DFT-r2SCAN predicts that monoclinic WMgS4 in P2/c (biaxially strained by -4.5% in the (100) plane, cell otherwise fixed) has a strain energy E_s of 49.52 meV atom⁻¹ and an average of the two in-plane principal stresses (tension taken as positive) of -9.500 GPa.